With DFT (PBEsol), we obtain for Ru4PtAl5 in P4/mmm a volume of 13 Å³ per atom.

Calculations on LaPdP in F-43m with rSCAN yield a theoretical smallest direct gap of 1.305 eV.

Calculations on TiMoCN in P31m with r²SCAN+SOC (remark: doubtful: it includes the strain energy of another functional's geometry) yield a formation energy of -0.6 eV per atom.

Calculations on SiTe2 in Ibam (+1.5% biaxial strain in the (001) plane) with r²SCAN+D3(BJ) yield a longest distance from Si to its first shell of neighbours of 2.523 Å and a strain normal to the (001) plane of -0.045 %.

Calculations on Si3C in C2/m with PET-OMat-S (machine-learned potential) (remark: without LO-TO splitting) yield a highest zone-center phonon frequency of 681 cm⁻¹.

With r2SCAN meta-GGA, we obtain for Ca2WSeO8 in I-4 a theoretical band gap of 4.7 eV.

Calculations on ScIn3GaN5 in R3m (-2.25% biaxial strain in the (0001) plane, other dimensions held) with r2SCAN meta-GGA yield an energy relative to the unstrained cell of 16.89 meV/atom and a mean in-plane stress, positive in tension of -8.684 GPa.

Calculations on NbPtMo2Se8 in Pmm2 with rVV10 yield a lowest optical phonon at the zone centre (negative if imaginary) of 20.91 cm⁻¹.

With DFT (PBEsol), we obtain for MgCdTe2 in Pmc2_1 a volume of 34 Å³ per atom.

Calculations on CuSc2O in R3m with LDA+U yield a volume of 14 Å³ per atom.

With MACE-MPA-0+D3(BJ) (machine-learned potential), we obtain for SrRhO6I in P312 a volume of 14 Å³ per atom.

With optB88-vdW, we obtain for Cu5AuIn2 in I4/mmm (on the lattice of Pd5AuIn2) a density of states within about 0.2 eV of the Fermi level of 0.325 states/eV per atom.

With HSE06 hybrid DFT, we obtain for Ba4Se2STe in Pmmm a highest zone-centre vibration of the computed cell of 183.4 cm⁻¹ and an energy of mixing from Ba4Se3Te and Ba4S3Te in the Pmmm structure of -4.630 meV/atom.

Calculations on SrPd2SiP in I4mm with LDA (VWN) yield a theoretical band gap of 0.0 eV.

With HSE06 hybrid DFT, we obtain for Sc6SbAs3Se2 in C2 a volume of 21 Å³ per atom.

With PET-MAD-S 1.6 (machine-learned potential), we obtain for rhombohedral LaAlO3 in R-3c (+1.6% biaxial strain in the (10-10) plane) an energy relative to the unstrained cell of 6.226 meV/atom and a mean in-plane stress, positive in tension of 5.783 GPa.

With PET-OMat-S (machine-learned potential), we obtain for B5PAs3Sb in R3m a bulk modulus of 124 GPa.

Calculations on SrInN in P4/nmm with WC yield a formation energy of -0.7 eV per atom.

With SCAN, we obtain for Sc2InGaN4 in Cmmm (+1.2% biaxial strain in the (100) plane) a theoretical band gap of 0.6 eV.

Calculations on BeZnS2 in P-4m2 (-1.5% biaxial strain in the (001) plane) with TASK yield a theoretical smallest direct gap of 4.542 eV.

Calculations on MnRh2Al3 in P4/mmm (-1.5% biaxial strain in the (001) plane) with HISS yield a volume of 14 Å³ per atom.

With DFT-LDA, we obtain for Na2CdGeSe3S in Cm (remark: doubtful: it includes the strain energy of another functional's geometry) an energy of mixing from Na2CdGeSe4 and Na2CdGeS4 in the I-42m structure of 2.860 meV/atom.

With r2SCAN meta-GGA, we obtain for InB6P7 in Imm2 a volume of 13 Å³ per atom.

Calculations on Co5Ir in C2/m with HSE06 hybrid DFT (remark: doubtful) yield a volume of 12 Å³ per atom.